DFT results

HSE06 predicts that a Ge dangling bond (backed by three Ge) with P in place of the Ge near the interface of GeO2 on Ge(001) (1.4 Å into the Ge from interface 2) (remark: one site in one model; not checked against measurements) has a passivation reaction energy (negative if exothermic) exchanging atoms with black P and Ge (Fermi level at mid-gap of Ge) of -0.35 eV.